{"formula": "Li2KSb", "case": "thin film exposing the (010) face, approximately 14 Å thick, indexed in the ordered unit cell, with Ag on the outermost Li sites", "xc": "HISS+SOC", "electron affinity χ [eV]": 2.22}
{"formula": "LaLi3As2(10-10) surface", "sg": "P-3m1", "case": "film 7.5 angstroms in thickness", "xc": "DFT-PBEsol", "electron affinity χ [eV]": 3.18}
{"formula": "ZnCdSSe(010) surface", "sg": "Pm", "case": "film 14.1 angstroms in thickness", "xc": "DFT-PBEsol", "electron affinity χ [eV]": 4.21}
{"formula": "Rb2TeSe2(110) surface", "sg": "Cmc21", "case": "film 12.7 angstroms in thickness", "xc": "hybrid DFT (HSE06)", "electron affinity χ [eV]": 2.50}
{"formula": "chalcopyrite In0.5Ga0.5Sb(110) surface", "case": "film 13.4 angstroms in thickness", "xc": "MS-PBEl", "electron affinity χ [eV]": 3.90}
{"formula": "ZnMgSSe(11-20) surface", "sg": "R3m", "case": "film 4.0 angstroms in thickness", "xc": "HSE06@PBE", "electron affinity χ [eV]": 2.98}
{"formula": "ordered CdS0.6Se0.4(010) surface", "sg": "Cm", "case": "film 6.3 angstroms in thickness", "xc": "DFT-PBEsol", "electron affinity χ [eV]": 4.14}
{"formula": "Cs3BAs2(110) surface", "sg": "C2/c", "case": "film 20.2 angstroms in thickness", "xc": "DFT-PBEsol", "electron affinity χ [eV]": 1.25}